orthorhombic HfTe5 [Cmcm], -1.5% uniaxial strain along [100]
functional: SCAN+rVV10
energy relative to the unstrained cell: 1.302 meV/atom
uniaxial stress, positive in tension: -0.912 GPa

tetragonal USbSe [P4/nmm]
functional: PET-OMat-S (machine-learned potential)
energy of formation: -0.8 eV/atom

hexagonal MoVP2 [P63/mmc]
functional: PBEsol
volume: 14 Å³/atom

LaRuSnSi [P21/m], on the lattice of LaRuGeSi
functional: PBEsol
density of states within about 0.2 eV of the Fermi level: 0.396 states/eV per atom
shear modulus (Hill average): 66.69 GPa
Young's modulus (Hill average): 176.7 GPa
Poisson's ratio (Hill average): 0.325
longitudinal speed of sound in a polycrystal: 5.554 km/s
transverse speed of sound in a polycrystal: 2.827 km/s

orthorhombic ordered W0.5Mo0.5 [Cmme]
functional: r2SCAN
volume: 16 Å³/atom

Na2HgSiSSe3 [Cm]
functional: r2SCAN
remark: doubtful
hole mass (harmonic mean over directions): 0.955 m_e

Ba2Li6In [P-3m1], -3% uniaxial strain along [0001]
functional: r2SCAN+D3(BJ)-ATM
remark: doubtful: the k-mesh, or the interpolation on it, may be too coarse
density of states within about 0.2 eV of the Fermi level: 0.614 states/eV per atom

LaFeIrAsP [C222]
functional: PET-OMat-S (machine-learned potential)
remark: without LO-TO splitting
top optical phonon: 399 cm-1